DFT results

| Crystal | Method | Initial-state Re-C bond length for the ligand that is lost [angstrom] | Total Wiberg-Mayer bond order to the leaving ligand | Bader charge of the leaving ligand in the reactant [e] | Electronic bond dissociation energy without fragment relaxation [kJ mol⁻¹] |
|---|---|---|---|---|---|
| gas-phase reaction ReCp(C2H4)(CO)2 → ReCp(CO)2 + C2H4 | PBE0-D3(BJ) | 2.214 | 1.08 | -0.22 | 313 |